compound	symmetry	theory	volume [Å³/atom]
Sr₂RhPt₃Ga₄	P4̄m2, #115	r²SCAN	19.4